crystal; method; remark; electron barrier from the first layer into the second [eV]
Ge/Al₀.₁₂₅Ga₀.₈₇₅P₀.₈₁₂₅Sb₀.₁₈₇₅ heterojunction, (110) orientation, at the in-plane lattice constant of Ge; HSE06 with spin–orbit coupling; this method failed a lab check: barrier for electrons; 0.288